- the reactant complex of the gas-phase protolysis SnCl4 + N2H4 → Sn(NH2NH)Cl3 + HCl, singlet: ωB97X-D3(BJ) separation of the hydrogen and chlorine atoms between which the reaction forms a bond 2.67 Å, Mayer bond order of the H–Cl bond formed in the reaction 0.04
- transition state of the gas-phase protolysis TiCpCl3 + CH3OH → Ti(CH3O)CpCl2 + HCl, singlet path: ωB97X-D3(BJ) r_H–Cl (forming bond) 1.61 Å, Mayer bond index for the forming H-Cl bond 0.48
- reactant complex for MoOCl₄(g) + Si(OH)₂(OSiH₃)₂(g) → MoO(OSi(OH)(OSiH₃)₂)Cl₃(g) + HCl(g), singlet; second reactant: a molecular model of a geminal silanol; surface modeled: silica: ωB97X-D3(BJ) separation of the hydrogen and chlorine atoms between which the reaction forms a bond 2.63 Å, Mayer bond order of the H–Cl bond formed in the reaction 0.00
- WO₂Cl₂ + HI → WO₂ClI + HCl protolysis transition state in the gas phase, singlet path: ωB97X-D3(BJ) r_H–Cl (forming bond) 1.69 Å, Mayer bond index for the forming H-Cl bond 0.31
- TS of HfCl₄(g) + SiF(OH)(OSiH₃)₂(g) → Hf(OSiF(OSiH₃)₂)Cl₃(g) + HCl(g), singlet path; second reactant: a molecular model of a silanol beside a fluoride; surface modeled: silica: ωB97X-D3(BJ) (remark: another of the model's groups binds in the highest saddle, which may lie too low) r_H–Cl (forming bond) 1.42 Å, Mayer bond index for the forming H-Cl bond 0.68
- entrance-channel complex of the protolysis ScCl₃(g) + HN(CH₃)₂(g) → Sc(N(CH₃)₂)Cl₂(g) + HCl(g), singlet: ωB97X-D3(BJ) separation of the hydrogen and chlorine atoms between which the reaction forms a bond 3.45 Å, Mayer bond order of the H–Cl bond formed in the reaction 0.00
- reaction MoO₂Cl₂(g) + SiHCl₃(g) → MoO₂(SiCl₃)Cl(g) + HCl(g): ωB97X-D3(BJ) distance between the newly bonded H and Cl atoms in the second product 1.28 Å, second-product Mayer bond order for the newly created H–Cl bond 0.99
- NiCl₂ + SiH₄ → Ni(SiH₃)Cl + HCl silylation transition state in the gas phase, triplet path: ωB97X-D3(BJ) r_H–Cl (forming bond) 1.43 Å, Mayer bond index for the forming H-Cl bond 0.59
- the reactant complex of the gas-phase protolysis BCl3 + (CH3)2NNH2 → BCl2NHN(CH3)2 + HCl, singlet: ωB97X-D3(BJ) separation of the hydrogen and chlorine atoms between which the reaction forms a bond 2.43 Å, Mayer bond order of the H–Cl bond formed in the reaction 0.06
- the transition state of the gas-phase reaction MoCl5 + Si(OH)(OSiH3)3 → Mo(OSi(OSiH3)3)Cl4 + HCl, doublet path; second reactant: a molecular model of a lone silanol; surface modeled: silica: ωB97X-D3(BJ) r_H–Cl (forming bond) 1.48 Å, Mayer bond index for the forming H-Cl bond 0.59
- transition state for protolytic elimination of HCl from RhCl(CO)₂ + CH₃CH(CH₃)OH to form Rh(CH₃CH(CH₃)O)(CO)₂ in the gas phase, singlet path: ωB97X-D3(BJ) r_H–Cl (forming bond) 1.51 Å, Mayer bond index for the forming H-Cl bond 0.62
- gas-phase reaction MoOCl4 + Si(OH)(OSiH3)3 → MoO(OSi(OSiH3)3)Cl3 + HCl, second reactant: a molecular model of a lone silanol; surface modeled: silica: ωB97X-D3(BJ) distance between the newly bonded H and Cl atoms in the second product 1.28 Å, second-product Mayer bond order for the newly created H–Cl bond 0.99
- an intermediate of the gas-phase protolysis PtCl2(CO)2 + CH3OH → Pt(CH3O)Cl(CO)2 + HCl, singlet, whose only reacting bonds are the old H-O and the new Pt-O: ωB97X-D3(BJ) separation of the hydrogen and chlorine atoms between which the reaction forms a bond 1.94 Å, Mayer bond order of the H–Cl bond formed in the reaction 0.24
- reactant complex of the gas-phase protolysis CuCl + (CH3)3CNH2 → Cu((CH3)3CNH) + HCl, singlet: ωB97X-D3(BJ) separation of the hydrogen and chlorine atoms between which the reaction forms a bond 4.50 Å, Mayer bond order of the H–Cl bond formed in the reaction 0.00
- the transition state of the gas-phase protolysis SiH2Cl2 + HI → SiH2ClI + HCl, singlet path: ωB97X-D3(BJ) r_H–Cl (forming bond) 1.35 Å, Mayer bond index for the forming H-Cl bond 0.77
- abstraction reaction BCl₃ + H → BCl₂ + HCl in the gas phase: ωB97X-D3(BJ) distance between the newly bonded H and Cl atoms in the second product 1.28 Å, second-product Mayer bond order for the newly created H–Cl bond 0.99
- reactant-side complex on the gas-phase pathway from WCl₅ + Si(OOH)(OSiH₃)₃ to W(OOSi(OSiH₃)₃)Cl₄ + HCl, doublet; second reactant: a molecular model of a hydroperoxide; surface modeled: silica: ωB97X-D3(BJ) separation of the hydrogen and chlorine atoms between which the reaction forms a bond 2.18 Å, Mayer bond order of the H–Cl bond formed in the reaction 0.10
- NbCl₅ + N₂H₄ → Nb(NH₂NH)Cl₄ + HCl protolysis transition state in the gas phase, singlet path, step 1 of 2: ωB97X-D3(BJ) separation of the hydrogen and chlorine atoms between which the reaction forms a bond 2.00 Å, Mayer bond order of the H–Cl bond formed in the reaction 0.24
- reactant complex of the gas-phase addition MoO2(acac)2 + HCl → MoO(acac)2(OH)Cl, singlet; acac: acetylacetonate: ωB97X-D3(BJ) r(H–Cl) of the scissile bond 1.30 Å, MBO(H–Cl) for the bond broken during the reaction 0.92, separation of the molybdenum and chlorine atoms between which the reaction forms a bond 4.19 Å, Mayer bond order of the Mo–Cl bond formed in the reaction 0.03, separation of the hydrogen and oxygen atoms between which the reaction forms a bond 1.85 Å, Mayer bond order of the H–O bond formed in the reaction 0.04
- gas-phase protolysis Ni(tmeda)Cl2 + HCOOH → Ni(tmeda)(HCOO)Cl + HCl, tmeda: tetramethylethylenediamine: ωB97X-D3(BJ) distance between the newly bonded H and Cl atoms in the second product 1.28 Å, second-product Mayer bond order for the newly created H–Cl bond 0.99
- TS of MoCl₅(g) + SiH₃NHSiH₃(g) → Mo(N(SiH₃)₂)Cl₄(g) + HCl(g), doublet path; second reactant: a molecular model of an imide bridge; surface modeled: silicon nitride: ωB97X-V r_H–Cl (forming bond) 1.45 Å, Mayer bond index for the forming H-Cl bond 0.65
- the reactant complex of the gas-phase protolysis NiCl2 + HCOOH → Ni(HCOO)Cl + HCl, triplet: ωB97X-D3(BJ) separation of the hydrogen and chlorine atoms between which the reaction forms a bond 2.01 Å, Mayer bond order of the H–Cl bond formed in the reaction 0.18
- reactant-side complex on the gas-phase pathway from HfCl₄ + SiH(OSiH₃)₃ to Hf(Si(OSiH₃)₃)Cl₃ + HCl, singlet; second reactant: a molecular model of a hydride; surface modeled: silica: ωB97X-D3(BJ) separation of the hydrogen and chlorine atoms between which the reaction forms a bond 3.63 Å, Mayer bond order of the H–Cl bond formed in the reaction 0.00
- the reactant complex of the gas-phase protolysis InCl3 + CH3OH → In(CH3O)Cl2 + HCl, singlet: ωB97X-D3(BJ) separation of the hydrogen and chlorine atoms between which the reaction forms a bond 3.30 Å, Mayer bond order of the H–Cl bond formed in the reaction 0.00
- WO₂Cl₂ + HCOOH → WO₂(HCOO)Cl + HCl protolysis transition state in the gas phase, singlet path: ωB97X-D3(BJ) r_H–Cl (forming bond) 1.30 Å, Mayer bond index for the forming H-Cl bond 0.92
- TiCl₄ + SiH₂Cl₂ → Ti(SiHCl₂)Cl₃ + HCl silylation transition state in the gas phase, singlet path: ωB97X-D3(BJ) r_H–Cl (forming bond) 1.42 Å, Mayer bond index for the forming H-Cl bond 0.58
- reactant complex for MoOCl₄(g) + Si(OH)(OSiH₃)₃(g) → MoO(OSi(OSiH₃)₃)Cl₃(g) + HCl(g), singlet; second reactant: a molecular model of a lone silanol; surface modeled: silica: ωB97X-D3(BJ) separation of the hydrogen and chlorine atoms between which the reaction forms a bond 2.63 Å, Mayer bond order of the H–Cl bond formed in the reaction 0.00
- pre-reaction complex of the gas-phase protolysis MoCl₅ + CH₃OH → Mo(CH₃O)Cl₄ + HCl, doublet: ωB97X-D3(BJ) separation of the hydrogen and chlorine atoms between which the reaction forms a bond 2.47 Å, Mayer bond order of the H–Cl bond formed in the reaction 0.03
- the gas-phase addition MoO2Br2 + HCl → MoO(OH)Br2Cl: ωB97X-D3(BJ) H–Cl distance in the product (broken bond) 3.64 Å, Mayer bond index for the cleaved H-Cl bond in the product 0.00, d(Mo–Cl) of the new bond in the product 2.26 Å, Mayer bond order of the new Mo-Cl bond in the product 1.06, d(H–O) of the new bond in the product 0.97 Å, Mayer bond order of the new H-O bond in the product 0.93
- the transition state of the gas-phase silylation PtCl2(CO)2 + SiH2Cl2 → Pt(SiHCl2)Cl(CO)2 + HCl, singlet path, step 2 of 2: ωB97X-D3(BJ) separation of the hydrogen and chlorine atoms between which the reaction forms a bond 1.78 Å, Mayer bond order of the H–Cl bond formed in the reaction 0.36
- the reactant complex of the gas-phase protolysis RhCl(PF3)2 + N2H4 → Rh(NH2NH)(PF3)2 + HCl, singlet: ωB97X-D3(BJ) separation of the hydrogen and chlorine atoms between which the reaction forms a bond 2.60 Å, Mayer bond order of the H–Cl bond formed in the reaction 0.04
- the transition state of the gas-phase silylation BCl3 + SiHCl3 → BCl2SiCl3 + HCl, singlet path: ωB97X-D3(BJ) r_H–Cl (forming bond) 1.50 Å, Mayer bond index for the forming H-Cl bond 0.48